{"compound": "LaIrGe", "space_group": "I4₁md", "system": "crystal structure from r2SCAN", "method": "HSE06 + Boltzmann transport with a constant mean free path", "remark": "the same calculation in r2SCAN missed its lab check", "ordinary weak-field Hall coefficient at 295 K (negative if electron-like) (field along a) [×10⁻¹⁰ m³/C]": 2.51, "ordinary weak-field Hall coefficient at 295 K (negative if electron-like) (field along c) [×10⁻¹⁰ m³/C]": -4.04, "ordinary weak-field Hall coefficient at 295 K (negative if electron-like) (averaged over directions) [×10⁻¹⁰ m³/C]": 0.327}
{"compound": "Al substituting for Sc at the asymmetric 35.4° grain boundary (1 -4 1)/(-11 -4 5) (Σ27) in L12 Al3Sc", "system": "3.76 antisite defects per nm², lowest-energy structure found", "method": "DFT-r2SCAN", "remark": "not checked against measurements", "segregation energy from a substitutional site in bulk Al3Sc (negative if bound) (mean per antisite atom) [eV]": -1.20}
{"compound": "reaction cyclo[C(CH₂CH₃)(SiCl₂)CHCHCHCH]* → cyclo[C(CH₂CH₃)(SiCl)CHCHCHCH]* + Cl* on Si-terminated CoSi₂(111)", "method": "harmonic transition-state theory on rev-vdW-DF2", "remark": "this method missed its lab check on barriers", "log10 of the forward rate constant in s⁻¹ (200 °C)": 10.1, "log10 of the forward rate constant in s⁻¹ (300 °C)": 10.7, "log10 of the forward rate constant in s⁻¹ (400 °C)": 11.2, "log10 of the backward rate constant in s⁻¹ (300 °C, per site at unit coverages)": 10.6}
{"compound": "a-InGaZnO₄ at a low density of 5.24 g/cm³", "system": "Ga atom (neighbours O at 1.81, 1.91 and 1.92 Å; nearest metal Zn at 2.75 Å; 1.82 Å from the defect) with the most spin in its sphere at an O vacancy (charge +1; the missing O was bonded to 2 Ga and 1 Zn; nearest metals Ga at 1.8 Å, Ga at 1.8 Å, Zn at 2.1 Å, Zn at 2.9 Å and Zn at 3.6 Å)", "method": "HSE06 on r2SCAN geometries", "remark": "a learned potential made the glass; the structure isn't a minimum in HSE06; this form is never the stable one in HSE06", "net s spin on the atom (in its PAW sphere) [electrons]": 0.136, "net p spin on the atom (in its PAW sphere) [electrons]": 0.127, "net d spin on the atom (in its PAW sphere) [electrons]": 0.006}
{"compound": "h-BN-like AlN with 16.7% Lu substitution on the cation sublattice, layers constrained to be planar", "system": "-1% biaxial strain relative to the wurtzite phase's (0001) plane, one Al₄₀Lu₈N₄₈ SQS cell", "method": "DFT-r2SCAN", "remark": "not checked against measurements", "energy relative to the wurtzite film [meV per formula unit]": 459.3}
{"compound": "AlSb (aluminium antimonide)", "space_group": "F-43m", "system": "Sn_Al at the (111) intrinsic stacking fault, net charge +1, measured from its energy in the bulk on whichever side of the polar fault is lower in energy", "method": "r2SCAN (VASP)", "remark": "not checked against measurements; uncertain by about 0.005 eV from the potential step across the fault", "site energy (0.5 Å from the fault's middle towards the cation face, in hexagonal stacking) [eV]": -0.011, "site energy (3.1 Å from the fault's middle towards the anion face, in hexagonal stacking) [eV]": -0.012, "site energy (4.0 Å from the fault's middle towards the cation face, in cubic stacking) [eV]": 0.004, "site energy (11.2 Å from the fault's middle towards the cation face, in cubic stacking) [eV]": 0.000}
{"compound": "aqueous [Au(NH3)2]⁺", "system": "linear, singlet", "method": "B3LYP-D4/C-PCM with no outer waters", "highest harmonic wavenumber [cm-1]": 3542}
{"compound": "CH3CHNH adsorbed on Rh(111)", "method": "detailed balance with unit sticking on rev-vdW-DF2", "remark": "this method missed its lab check on binding energies", "log10 of the desorption rate constant in s⁻¹ (200 °C)": 1.2, "log10 of the desorption rate constant in s⁻¹ (300 °C)": 4.1, "log10 of the desorption rate constant in s⁻¹ (400 °C)": 6.1}
{"compound": "Pca2₁ ZrO₂ with 18.8% Yb on cation sites, compensated by vacancies on 4.69% of O sites", "system": "no applied stress, random alloy modelled by one Zr₂₆Yb₆O₆₁ SQS, single-domain, axis convention: 1 the longest axis, 3 parallel to P on the fluorite-referenced branch", "method": "DFT-PBEsol", "remark": "not checked against measurements; the polar phase is strongly distorted; functionals disagree widely", "piezoelectric constant e33 [C/m²]": 0.28}
{"compound": "OH-covered monoclinic HfO₂(-111) (2.3 terminal OH nm⁻², 2.3 bridging OH nm⁻²)", "system": "band of the Hf-O stretch of OH bonded to Hf (mixed with the torsion of OH bonded to Hf; one mode per cell) at the reacting site before the step OH* + CF3COOH → O2CCF3* + H2O, 1.3 nm² supercell", "method": "rev-vdW-DF2", "mean length of the stretching bonds [Å]": 2.050}
{"compound": "the gas-phase silylation RhCl(PF3)2 + Si2H6 → Rh(SiH3)(PF3)2 + SiH3Cl", "method": "PW6B95-D3(BJ)//ωB97X-D3(BJ)", "remark": "not checked against measurements; a far lower saddle may exist", "transition-state enthalpy at 298 K (relative to the separated reactants, singlet path, step 1 of 2) [kJ/mol]": -89.1}
{"compound": "dissociation of an isolated NiHCl molecule into NiH and Cl⁻ upon capture of a free electron", "method": "ωB97M-V//ωB97X-D3(BJ)", "remark": "not checked against measurements", "thermochemical threshold energy at 0 K [eV]": -0.20}
{"compound": "SiH₂Cl₂ adsorbed on bare wurtzite-phase ZnO(10-10)", "system": "molecular adsorption, coverage 0.75 nm⁻²", "method": "r2SCAN+rVV10", "remark": "not checked against measurements; partly dissociated, with a bond stretched by over 18%; a bond of the surface opens", "adsorption energy (negative if bound) [eV]": -2.71}
{"compound": "one Ir atom on free-standing monolayer h-BN with a six-atom hole (one ring)", "system": "adsorption site, 66-atom periodic sheet", "method": "HSE06+rVV10 on r2SCAN+rVV10 geometries", "highest filled level relative to the vacuum (on the atom's side) [eV]": -5.47, "lowest empty level relative to the vacuum (on the atom's side) [eV]": -2.90}
{"compound": "h-BN-like GaN with 33.3% Y substitution on the cation sublattice, layers constrained to be planar", "system": "-3% biaxial strain relative to the wurtzite phase's (0001) plane, one Ga₃₂Y₁₆N₄₈ SQS cell", "method": "HSE06 on r2SCAN+rVV10 geometries", "remark": "not checked against measurements", "energy relative to the wurtzite film [meV per formula unit]": 402.2}
{"compound": "process MoOCl₄(g) + e⁻ → MoOCl₃(g) + Cl⁺(g) + 2e⁻", "method": "ωB97M-V//ωB97X-D3(BJ)", "remark": "not checked against measurements", "thermochemical threshold energy at 0 K [eV]": 14.82}